Computed values

- Ti5Cu3 (P4/mmm), (110) surface: DFT-r2SCAN work function Φ 3.91 eV
- HgSn<sub>3</sub>SbP (#44): r2SCAN+rVV10 shear modulus 21 GPa, Young's modulus 55 GPa